Q: What does HSE06 give for ordered Si0.5Ge0.5O2 (I-4, tetragonal) (remark: doubtful: two programs disagree under PBEsol)?
A: The extinction coefficient k at 193 nm is 0.000.

Task: estimate the r²SCAN+D3(BJ) result for ordered InGaTe1.5S1.5 (Cm, monoclinic) (remark: doubtful).
Answer: extinction coefficient k at 193 nm 2.246